tetragonal ScIr2Ga(001) surface in P4/mmm, tetragonal, terminated by half a layer of ScGa over 2 Ir / r2SCAN / specific surface energy 2.2 J/m^2
cubic PdIn(111) surface in Pm-3m, cubic, terminated by half a layer of Pd over In / r2SCAN / specific surface energy 1.0 J/m^2